[DD-PBE0 on HSE06 geometries] α-quartz silica (space group No. 154), gold replacing silicon (Au_Si), charge +1, spin 1, about C1 symmetry, nucleus: O with 1 Si at 1.65 Å and 1 Au at 1.87 Å, 1.87 Å from the atom with the most spin, the higher in isotropic coupling's size of 2 such: isotropic ¹⁷O hyperfine coupling a = -20.6 MHz, axial ¹⁷O hyperfine coupling b (A∥ = a + 2b) = -38.7 MHz, quadrupole coupling eQVzz/h of ¹⁷O = 9.56 MHz, net spin on the atom (in its Voronoi cell) = 0.461 electrons
[DD-PBE0 on HSE06 geometries] monoclinic hafnium oxide (space group No. 14), native hafnium interstitial (Hf_i), charge -1, spin 1/2, about C1 symmetry, nucleus: O with 4 Hf at 2.10 to 2.26 Å, 3.26 Å from the atom with the most spin: isotropic ¹⁷O hyperfine coupling a = -19.9 MHz, axial ¹⁷O hyperfine coupling b (A∥ = a + 2b) = -4.58 MHz, quadrupole coupling eQVzz/h of ¹⁷O = -1.05 MHz, net spin on the atom (in its Voronoi cell) = 0.064 electrons
[HSE06] α-alumina (space group No. 167), hydrogen-oxygen pair (H_i–O_i), charge 0, spin 1/2, about C1 symmetry, nucleus: O with 4 Al at 1.84 to 2.00 Å, 2.18 Å from the atom with the most spin (remark: this charge is never the stable one): isotropic ¹⁷O hyperfine coupling a = -27.6 MHz, axial ¹⁷O hyperfine coupling b (A∥ = a + 2b) = -8.22 MHz, quadrupole coupling eQVzz/h of ¹⁷O = 1.97 MHz, field-gradient asymmetry η = 0.71, net spin on the atom (in its Voronoi cell) = 0.044 electrons, net s spin on the atom (in its PAW sphere) = 0.003 electrons